DFT results

Within r2SCAN-L, ScZr3 [P4/mmm, no. 123] is found to have an electronic density of states near the Fermi level (within about 0.2 eV) of 1.530 states/eV per atom and a Fermi-surface average of v_F of 2.393 10⁵ m/s.
Within r2SCAN, CsIrTe2 [R-3m] is found to have a lowest zone-center optical phonon frequency (negative if imaginary) of 50.05 cm⁻¹, an average high-frequency dielectric constant of 10.87 and a mean long-wavelength refractive index of 3.296.